DFT results

When the N-for-Si substitution in the near-interface region of SiO₂ on polar-oriented 4H-SiC (interface 2: SiO₂ on C-face 4H-SiC(000-1), depth in SiC: 0.6 Å, nearest neighbors of site: 4 C) is calculated with r2SCAN (remark: one site in one model; includes a wider rearrangement of the stack; its depth differs with its charge; the same calculation in HSE06 missed its lab check), the effective correlation energy U (negative for negative-U behavior), charge state +2 is 0.62 eV and the effective correlation energy U (negative for negative-U behavior), charge state +1 is 2.62 eV. We ran HSE06 on r²SCAN geometries on an O atom (bonded to 4 In; 2.86 Å from the defect) at interstitial H (charge +1; as a hydroxyl; nearest metals Zn at 2.2 Å, In at 2.6 Å, In at 2.7 Å, In at 2.7 Å and In at 2.9 Å) in amorphous indium zinc oxide with an atomic In:Zn ratio of 1:1 (remark: such values missed their lab check; a learned potential made the glass) and found that its ¹⁷O C_Q is -2.80 MHz. We ran r²SCAN ΔSCF on HSE06 geometries on an N atom (bonded to 3 Si at 1.66 to 1.84 Å; 2.8 Å from the defect's centre; 0.9 Å into the amorphous Si3N4 from the interface) at an O vacancy (charge -2; 0.4 Å into the amorphous SiO2 from the interface) in a stack of SiO₂ on the Si₃N₄ substrate (remark: atoms' shifts narrowly missed their lab check; one small model of the interface; the carrier is trapped on other atoms nearby) and found that its ΔEB(N 1s) referenced to the average line position inside the a-Si₃N₄ layer without the defect is -2.05 eV. When heavily doped InGaZnO₄ (R3m) in which 1.4×10²¹ thallium atoms per cm³ replace 11.1% of the zinc atoms (layered Ga/Zn ordering, periodically repeated neutral impurities, r2SCAN lattice of the pure host crystal, spin-orbit coupling not included) is calculated with HSE06 on r²SCAN geometries (remark: not checked against measurements), the εF − εc for rigid undoped-host bands at matched electron concentration is 1.329 eV and the Fermi-level DOS of the undoped crystal in the rigid-band approximation (RBA) at the same electron density n is 2e+21 per eV per cm³. We ran B3LYP-D4/C-PCM on the third transition state (TS3) in the aqueous H₂O₂ oxidation of the Ga-As bond of the Ga(OH)₂(H₂O)-AsH₂ cluster model of GaAs (4 further explicit waters, etchant at 1 mol/L, multistep oxidation; at this point: Ga-O forms and Ga-As breaks) and found that its imag. freq. (abs. value) is 91 1/cm. When decohesion at a (111) layer of manganese atoms substituting for iridium in cubic Ir (space group #225) (Mn areal density 3.91 nm⁻², i.e. 1 per 4 in-plane primitive cells, uncharged cell, interlayer spacing 2.22 Å at the cut) is calculated with r2SCAN (remark: not checked against measurements), the Griffith work of fracture after relaxation (both fracture surfaces together) is 4.96 J/m^2. When an O atom (bonded to 1 In and 2 Ga at 1.84 to 2.22 Å) in amorphous indium gallium oxide with an atomic In:Ga ratio of 1:2 (pristine structure from quench run 8) is calculated with HSE06 on r²SCAN geometries (remark: such values missed their lab check; a learned potential made the glass), the ¹⁷O C_Q is 4.66 MHz. We ran r²SCAN+rVV10 on the reaction O-H* + SiMe2(OMe)2 → O-SiMe2(OMe)* + MeOH (first ligand exchange) on hydroxylated α-Al2O3(0001), with 15.3 bridging OH per nm² (1.37 nm² cell) (remark: charges from the smooth valence density) and found that its net charge on the reacting Si atom from Bader analysis of the transition state is 3.02 e.